RbNaPbF$_{6}$ (space group P312); r²SCAN; ΔE for F$_{2}$ release 3.72 eV per molecule; first-step weight loss due to F$_{2}$ release 4.4 %
PbSnF$_{8}$ (space group Cmmm); r²SCAN; ΔE for F$_{2}$ release 1.67 eV per molecule; first-step weight loss due to F$_{2}$ release 4.0 %
CsVF$_{4}$ (space group Pmmn); r2SCAN+U; ΔE for F$_{2}$ release 7.42 eV per molecule; first-step weight loss due to F$_{2}$ release 2.4 %
Rb$_{2}$LiCoF$_{6}$ (space group Fm-3m); r2SCAN+U; ΔE for F$_{2}$ release 4.26 eV per molecule; first-step weight loss due to F$_{2}$ release 5.4 %
Ag(AsF$_{6}$)F (space group P2$_{1}$/m); r²SCAN; ΔE for F$_{2}$ release 2.15 eV per molecule; first-step weight loss due to F$_{2}$ release 6.0 %